First-principles data

DD-PBE0 predicts that interstitial F in amorphous In-Ga oxide (In:Ga = 3:1) (at a site where it rests at charge -1 as a fluoride ion, with F bonded to Ga at 2.06 Å, In at 2.15 Å, Fermi level at the conduction band minimum, against ½F2) (remark: a learned potential made the glass; not checked against measurements; one site in one model) has an energy required to form the defect in charge state -1 of -2.84 eV.
r²SCAN-D4/SMD//B3LYP-D4 with 12 explicit outer waters gives [MoO3(OH)]⁻ + C6H6O = [MoO3(C6H5O)]⁻ + H2O (aqueous) (ligand, in any protonation state: phenolate) (remark: not checked against measurements, and ωB97M-V/SMD's mean absolute error on binding constants is 1.8 log units) a log K_eq at 25 °C of -2.0.
LAK on r²SCAN geometries gives a Ga atom (neighbours O at 1.82, 1.84 and 1.84 Å; H at 1.62 Å; nearest metal Zn at 2.71 Å; 1.62 Å from the defect) at an O vacancy holding one H (charge 0; as H on metal; the missing O was bonded to 1 In, 1 Ga and 1 Zn; nearest metals In at 1.8 Å, Zn at 2.0 Å, Ga at 2.3 Å, In at 3.7 Å and Zn at 4.1 Å) in low-density a-InGaZnO4 (ρ = 4.75 g/cm³) (remark: a learned potential made the glass; this form is never the stable one in HSE06) a s contribution to the local spin moment in the PAW sphere of 0.033 electrons, an atomic p spin population (PAW sphere) of 0.051 electrons and a d component of the site-projected spin magnetisation (PAW sphere) of 0.006 electrons.
r2SCAN meta-GGA gives interstitial F (F_i) diffusion in Al1 Co1 [Pm-3m, no. 221] (rate-limiting transition state for 3D diffusion, F with 2 Al and 3 Co neighbors) (remark: run without spin, though r2SCAN would give the crystal moments) a F Bader charge of -0.99 e and a Bader atomic volume of fluorine of 8.1 Å³.
transition-state theory on optB88-vdW//r²SCAN+rVV10 predicts that the reaction HfCp2Me2 → C12H15Hf* + H* (by C-H scission; HfCp2Me2 = bis(cyclopentadienyl)dimethylhafnium) on bare Pt(111) surface (at a gas pressure of 10 Pa, in a 1.07 nm² simulation cell) (remark: r2SCAN+rVV10 missed its lab check on sticking probabilities; a lower, reacted state exists; its electronic state is in doubt; with estimated vibrations) has a log10 of the site-normalised net rate (s⁻¹) at 150 °C, parallel reactions not considered of 4.1, a log10 of the site-normalised net rate (s⁻¹) at 250 °C, parallel reactions not considered of 4.1, a log10 of the site-normalised net rate (s⁻¹) at 350 °C, parallel reactions not considered of 4.1 and a log10 of the site-normalised net rate (s⁻¹) at 450 °C, parallel reactions not considered of 4.0.
transition-state theory on r²SCAN+rVV10 (no better than guessing on published processes) gives the initial uptake of MoOCl4 after the inhibitor ethanol (100 Pa; a full layer wherever it stays) on bare TiN(100) vs. amorphous SiO2 (4.1 OH nm⁻²) (precursor partial pressure 10 Pa) (remark: this method missed its lab check on sticking probabilities; first steps on ideal surfaces, not a film's selectivity; one patch of a glass that a learned potential made; the limits are for a further step that takes 1 s or no time; the slab has a lower form; this approach missed its lab check on selectivity; uptake on TiN(100) is rough) a lower end of the estimated range of log10 of the TiN(100) versus SiO2 uptake-rate ratio at 250 °C of -2.1 and an upper limit of the base-10 logarithm of the uptake rate on TiN(100) relative to SiO2 at 250 °C of 1.2.
PBEsol on HSE06 geometries gives a Si dangling bond (backed by two Si and one O) with added Cl (charge 0; 0.2 Å into the Si from the Si/SiO2 interface at the channel's upper face; nearest its centre are Cl at 1.0 Å, Si at 1.0 Å and O at 2.3 Å) in a stack of Si(001)/SiO2/HfO2 stack (remark: atoms' shifts narrowly missed their lab check; one small model of the interface) a change in initial-state Si 2p binding energy caused by the defect at one atom 1.0 Å from its centre of 0.73 eV, a change in initial-state O 1s binding energy caused by the defect at one atom 2.3 Å from its centre of 0.20 eV, a change in initial-state Si 2p binding energy caused by the defect at one atom 2.6 Å from its centre of 0.01 eV, a change in initial-state Si 2p binding energy caused by the defect at one atom 2.8 Å from its centre of 0.02 eV, a change in initial-state O 1s binding energy caused by the defect at one atom 3.0 Å from its centre of -0.06 eV and a change in initial-state O 1s binding energy caused by the defect at one atom 3.1 Å from its centre of -0.08 eV.
r²SCAN with half a core hole gives an O atom (neighbours Ga at 1.86 Å (which has 5 O), In at 2.10 Å (5 O), In at 2.17 Å (6 O), Ga at 2.31 Å (5 O)) in amorphous In-Ga oxide (In:Ga = 1:1) (defect-free, quenched sample 2, 1 eV broadening, energy scale calibrated to ZnO's measured peak) (remark: not checked against measurements; a learned potential made the glass) an O K-edge absorption cross section at the 1st of 3 peaks of 0.87 Mb, a σ_abs at O K-edge peak 2 of 3 of 0.80 Mb and a photoabsorption cross-section σ at the 3rd of 3 O K-edge peaks of 1.23 Mb.
HISS gives S_O in Mg1 O1 (net spin moment: 1 μB for charge +1, 0 μB for charge 0) (remark: such values missed their lab check) a 0 K emission peak width (FWHM) for capture of a CBM electron by the +1 charge state of 0.68 eV.
r2SCAN meta-GGA predicts that ZrO2 in the polar orthorhombic Pca2_1 structure with La replacing 3.12% and Al replacing 3.12% of the cations, charge-balanced by vacancies on 1.56% of the O sites (zero external stress, random alloy modelled by one Zr30LaAlO63 SQS) (remark: not checked against measurements) has a lattice parameter a of 5.284 Å, a lattice parameter b of 5.061 Å and a unit-cell parameter c of 5.117 Å.
r²SCAN-D4//ωB97X-D3(BJ) gives gaseous GeF⁻ (triplet, anion of: fluorogermylidyne radical) (remark: the singlet is spin-contaminated, so the true gap is probably about twice this) an electronic energy difference (singlet minus triplet) of 0.20 eV.
HISS predicts that ordinary Si–Si bond in the vicinity of the Si(001)/Si4O5N2 interface (0.1 Å into the amorphous Si4O5N2 from interface 2, total charge +1, reaction: Si-H-Si → Si-Si + H on a nearby anion) (remark: one path at one site in one model; an end point may not be fully relaxed; more than one step, with one saddle converged; the path dips below its start; not checked against measurements) has a ΔE‡ (forward) of 1.24 eV.
ωB97M-V/SMD//B3LYP-D4 with 12 explicit outer waters plus a DLPNO-CCSD(T) correction found without them predicts that the acid dissociation equilibrium [Co(NH3)3(H2O)3]³⁺ ⇌ [Co(NH3)3(OH)(H2O)2]²⁺ + H⁺ in water (remark: the same calculation in ωB97M-V/SMD missed its lab check; the method's mean absolute error on like measurements is 1.9 log units; a species may have a lower form) has a dissociation constant (pKa, 25 °C) of 3.2.
PBEsol + Landauer transport gives F at the Σ3 (112) coherent twin (symmetric tilt about [1-10]) in bcc Mo (interstitial solute, areal density 2.74 nm⁻²) (remark: the same calculation in r2SCAN missed its lab check on pure metals' clean boundaries) an impurity-induced excess boundary resistance (resistance × area) of 0.243 fΩ m², an area-specific resistance of 0.885 fΩ m², a mean electron reflectivity of 52.3 % and a ballistic Landauer conductance per unit area of 0.5909 ×10¹⁵ S/m².
r2SCAN meta-GGA gives a Zn atom (bonded to 4 O; 3.98 Å from the defect) at interstitial H (charge -1; as H on metal; nearest metals Zn at 1.7 Å, Zn at 1.9 Å, Ga at 2.4 Å, Ga at 3.2 Å and Zn at 3.3 Å) in Ga-Zn-O in the amorphous phase (Ga:Zn at. ratio 1:1) (remark: not checked against measurements; a learned potential made the glass; usually not the lowest form at this charge; without the cell's charged background, about 0.2 eV higher per unit of positive charge; with the core hole its sign may differ) an initial-state Zn 1s core-level shift (CLS) from the mean Zn binding energy in the defect-free film of 0.08 eV and a change in the atom's initial-state Zn 1s binding energy on introducing the defect of 0.10 eV.
transition-state theory on HSE06-D3(BJ)//r²SCAN+rVV10 predicts that the reaction [C4H9O3P]H* + Hf(MeCp)2Me(OMe) → [C4H9O3P]Hf(MeCp)2(OMe)* + CH4 (Hf(MeCp)2Me(OMe) = methoxo(methyl)bis(methylcyclopentadienyl)hafnium) at a full inhibitor layer of butylphosphonic acid (bound by BuPO3H2 + OH* → PC4H10O3* + H2O; 3.4 per nm²) on OH-terminated amorphous SiO2 (4.1 OH nm⁻²) (at a gas pressure of 10 Pa, in a 1.45 nm² simulation cell) (remark: not checked against measurements; a spectator ligand has slipped on or left its metal; from a constrained structure, not a true saddle; one patch of a glass that a learned potential made; the separated products may be too high; the slab has a lower form; the top may be a constrained point on the way into the layer; with estimated vibrations) has a log10 of the site-normalised net rate (s⁻¹) at 150 °C, parallel reactions not considered of -11.9, a log10 of the site-normalised net rate (s⁻¹) at 250 °C, parallel reactions not considered of -10.3 and a log10 of the site-normalised net rate (s⁻¹) at 350 °C, parallel reactions not considered of -9.3.
ωB97X-D3(BJ) gives gaseous NiFCl⁻ (doublet, anion of: chlorofluoronickel) a ZPE of 0.067 eV.
ωB97X-D3(BJ) gives gaseous BF2(NH2) (name: aminodifluoroborane) a B partial atomic charge (Hirshfeld) of 0.33 e, a Hirshfeld partial charge on each fluorine atom of -0.17 e and a Hirshfeld charge of the amido ligand of 0.00 e.
PBEsol (partly with r²SCAN force constants) + T-matrix and Boltzmann transport predicts that Si on Sn's site in rutile SnO2 [P42/mnm] (neutral, 1e20 defects/cm³) (remark: the same calculation in r2SCAN missed its lab check) has a ⟨τ_ph-def⁻¹⟩ at 1.5 THz of 1.1 ns⁻¹, a ⟨τ_ph-def⁻¹⟩ at 2 THz of 3.6 ns⁻¹, a ⟨τ_ph-def⁻¹⟩ at 3 THz of 25 ns⁻¹, a ⟨τ_ph-def⁻¹⟩ at 4 THz of 49 ns⁻¹, a ⟨τ_ph-def⁻¹⟩ at 6 THz of 79 ns⁻¹ and a ⟨τ_ph-def⁻¹⟩ at 8 THz of 140 ns⁻¹.
PBE0-D3(BJ) on r²SCAN+rVV10 geometries predicts that the reaction Si-N + H2 → Si-H + H-N of one molecule with one Si-N bond in amorphous Si28B24N54C8H10 cell representing SiBCN with 8 at.% H (lowest-lying among such bonds considered) (remark: barely checked against measurements; the glass is a bond-switching model; this glass's gap and easiest reactions may be those of defects; probably about 0.2 eV too low, to judge by coupled cluster on molecules; the molecule may have easier ways to react) has a transition-state energy relative to the gas-phase molecule and pristine glass of 0.71 eV.
CCSD(T)//ωB97X-D3(BJ) predicts that the gas-phase dissociation NMe → N + CH3 (remark: not checked against measurements) has a bond strength (BDE, 0 K) of 3.00 eV.
B2GP-PLYP-D3(BJ)//ωB97X-D3(BJ) gives gaseous TiF3(OH) (name: trifluoro(hydroxo)titanium) (remark: not checked against measurements) an ionisation energy (vertical) of 13.13 eV, an AIE of 12.09 eV, a vertical electron affinity (VEA) of 0.24 eV, an EA (adiabatic) of 1.22 eV and a VDE of the anion of 2.14 eV.
DFT-LDA predicts that tetragonal P42/nmc HfO2 with Al and Ta substituting 6.25% and 6.25% of the cations, respectively (in-plane lattice fixed to the polar phase's (001) plane at +2% biaxial strain, most stable orientation of this phase, one Hf28Al2Ta2O64 special quasirandom structure) (remark: not checked against measurements; the tetragonal cell is distorted, and is tetragonal only on average) has a direction-averaged optical permittivity of 5.03.
DLPNO-CCSD(T)/CBS//B3LYP-D4 plus ωB97M-V/SMD solvation predicts that the aqueous reaction H13FSi9 (SMILES F[Si]12[SiH2][SiH]3[SiH2][SiH]([SiH2][SiH]1[SiH2]3)[SiH2]2) + H2O2 → H13FOSi9 (SMILES F[Si]12O[SiH2][SiH]3[SiH2][SiH]([SiH2][SiH]1[SiH2]3)[SiH2]2) + H2O (undissociated molecules at 1 mol/L in pure water, no explicit solvent) (remark: checked against only a few measurements) has a ΔG of reaction (25 °C) of -514.0 kJ/mol.